Calculated properties

| Compound | System | Functional | Remark | Result |
|---|---|---|---|---|
| a-Ga-Zn-O (cation ratio Ga:Zn = 2:1) | Ga atom (with a share of the trapped electrons; neighbours O at 1.89, 1.90 and 1.97 Å; nearest metal Ga at 2.43 Å; 1.75 Å from the defect) at an O vacancy holding one H (charge -1; as H on metal; the missing O was bonded to 3 Ga; nearest metals Ga at 1.2 Å, Ga at 1.8 Å, Ga at 2.8 Å, Ga at 2.9 Å and Zn at 3.5 Å) | DFT (r2SCAN) | such values missed their lab check; a learned potential made the glass; metals trap two of the electrons | ⁷¹Ga C_Q -25.7 MHz; electric field gradient asymmetry parameter 0.74 |
| gaseous HfCl2(NH2)2 | name: diamidodichlorohafnium | binary-encounter-Bethe (BEB) theory on G0W0 levels//ωB97X-D3(BJ) | not checked against measurements | Maxwellian-averaged ionization rate coefficient at an electron temperature of 2 eV 3.9e-16 m³/s; Maxwellian-averaged ionization rate coefficient at an electron temperature of 3 eV 3.5e-15 m³/s; Maxwellian-averaged ionization rate coefficient at an electron temperature of 5 eV 2.4e-14 m³/s; Maxwellian-averaged ionization rate coefficient at an electron temperature of 10 eV 1.2e-13 m³/s |
| amorphous In-Ga-Zn-O (In:Ga:Zn = 2:1:1) | Ga atom (bonded to 4 O; 3.43 Å from the defect) at an O vacancy holding one H (charge -1; as H on metal; the missing O was bonded to 1 In, 1 Ga and 1 Zn; nearest metals Ga at 1.5 Å, In at 1.9 Å, Zn at 2.4 Å, Ga at 3.4 Å and Ga at 3.6 Å) | LAK on r2SCAN geometries | such values missed their lab check; a learned potential made the glass; it may ionize in a larger cell; metals trap two of the electrons, and in HSE06 such forms are almost never as stable as charge +1 | ⁷¹Ga C_Q 18.6 MHz |
| SnF$_3$-NHSn(OH)$_3$ + HF$_2$⁻ reaction in water (Sn–N cleavage, cluster model of an oxidized Sn nitride surface) | extra explicit waters: 3, etchant: 1 M, path: new group binds to the metal first | ωB97M-V/C-PCM//B3LYP-D4 | this method missed its lab check; the change with temperature is unreliable; the metal has fewer neighbors than in many solids, so may react far more easily than its film; the metal may hold too few waters; ωB97M-V's barriers on metals are below measured ones; forms with a further bridge, which can be much lower, were left out | log10 k (Eyring, per bond, k in s⁻¹, 80 °C, 1 M etchant) -2.8 |
| interstitial O near the Si(001)/Si$_2$N$_2$O interface | 1.8 Å into the Si from interface 2, bonded to 2 Si at charge 0, bonded to 2 Si at charge -2 | hybrid DFT (HSE06) | one site in one model | M$_{tot}$ (spin) for charge state 0 0.00 μ_B; length of the shortest bond formed by the O atom, with Si, charge state 0 1.596 Å; partial charge of the oxygen atom from intrinsic atomic orbitals, charge state 0 -0.92 e |
| a-In-Ga-O (cation ratio In:Ga = 1:1) | O atom (bonded to 2 In and 2 Ga; 2.65 Å from the defect) at an O vacancy with one H 4.3 Å away (charge -1; as H on metal; the missing O was bonded to 1 In and 2 Ga; the metals nearest to the vacant site are Ga at 1.6 Å, Ga at 1.7 Å, In at 1.8 Å, Ga at 2.7 Å and Ga at 4.2 Å) | LAK on r2SCAN geometries | such values missed their lab check; a learned potential made the glass; metals trap two of the electrons, and in HSE06 such forms are almost never as stable as charge +1 | C_Q(¹⁷O) 2.23 MHz |
| an extra Cl atom in amorphous Ta50C25N25 | in one cell, at the highest saddle of the easiest endless path, with nearby atoms Ta 2.34, Ta 2.35, Ta 2.35, N 2.57, Ta 2.57 Å away, without zero-point energy | PBEsol on rescaled r2SCAN geometries | not checked against measurements; the glass itself settled at a site, which makes this unsure; a most stable site has a host atom moved to another place, and a lower one may have been missed; for H in metallic glasses such barriers are mostly above the measured ones; a learned potential made the glass | activation energy for diffusion Q$_d$ 3.59 eV |
| low-cristobalite SiO$_2$(101) (single-silanol coverage: 4.9 nm⁻²) | band of the bend of OH bonded to Al (mixed with the symmetric Al-O stretch of OH bonded to Al; skeletal bend at Al bonded to four O; the higher in wavenumber of 2 such; one mode per cell) at the reacting site before the step Al-O-H* + HfCl4 → Al-O-HfCl3* + HCl (earlier: AlMe3 monomer binds at O-H and loses Me as CH4, then H2O replaces the grafted group's Me with OH, releasing CH4 (twice)), slab model with a cell area of 1.6 nm² | r2SCAN+rVV10 | not checked against measurements; less sure, as it couples to atoms that were held | IR band intensity per simulation cell (electric field along the surface normal) 15 km/mol |